DFT results

| Compound | Symmetry | Theory | Distance between the nearest vanadium and fluorine atoms [Å] | Distance between the nearest tin and fluorine atoms [Å] | Distance between the nearest strontium and fluorine atoms [Å] |
|---|---|---|---|---|---|
| SrSnVF6 | P-31c, #163 | r2SCAN+U | 2.09 | 2.41 | 2.43 |